DFT results

GGA-PBE run on ScGaN2 in P3m1 finished: effective mass of electrons = 0.21 m_e
PBE+D3(BJ) run on 3R-WS2 in R3m finished: effective mass of electrons = 0.53 m_e
DFT-LDA run on GeSe2 in Fdd2 finished: effective mass of electrons = 1.03 m_e
DFT-LDA run on ordered InSe0.5S0.5 in P-3m1, No. 164 finished: effective mass of electrons = 0.07 m_e
PBE+D3(BJ) run on YCl3 in C2/m, sheet, 2 layers (remark: doubtful) finished: effective mass of electrons = 1.42 m_e
GGA-PBE run on In2AlP2As in P3m1 finished: effective mass of electrons = 0.05 m_e
DFT-LDA run on Bi2Te2S in R3m, sheet, 2 layers finished: effective mass of electrons = 0.11 m_e
DFT-LDA run on PbF4 in I4/mmm, No. 139, free-standing 2D crystal, 2-layer slab finished: effective mass of electrons = 0.88 m_e
PBE+D3 run on InTe in P63/mmc, No. 194 finished: effective mass of electrons = 0.07 m_e [measured: InTe (tetragonal, I4/mcm): electron mass 0.09 m_e]
PBE+D4 run on ordered GaTe0.5Se0.5 in P3m1, No. 156, free-standing 2D crystal, 4-layer slab finished: effective mass of electrons = 0.13 m_e
PBE+D3(BJ) run on ZrSSe in P3m1, sheet, 5 layers finished: effective mass of electrons = 0.44 m_e
PBE+D3 run on Ga2AlAs3 in Pm, No. 6 finished: effective mass of electrons = 0.06 m_e
GGA-PBEsol run on ordered RbAuI0.5Br2.5 in P1, No. 1 finished: effective mass of electrons = 0.14 m_e
rVV10 run on Pb2SO in Pmc21, No. 26 finished: effective mass of electrons = 0.43 m_e
GGA-PBEsol run on ordered K0.5Na0.5SbO3 in R3, No. 146 finished: effective mass of electrons = 0.41 m_e
PBE+D3(BJ) run on In3GaTe4 in Pm, sheet, 3 layers finished: effective mass of electrons = 0.13 m_e